Calculated properties

With DFT (PBEsol), we obtain for rhombohedral Cu$_{6}$SeS$_{3}$Cl$_{4}$ (R3, No. 146) a Cu$_{3}$Se$_{2}$Cl$_{2}$–Cu$_{3}$S$_{2}$Cl$_{2}$ mixing energy (I213 endmembers as reference) of -0.500 meV atom⁻¹.